1. TaV3Si3Ge [Pmm2], on the lattice of TaTi3Si3Ge: GGA-PBE N(E) within ~0.2 eV of EF 0.797 states/eV per atom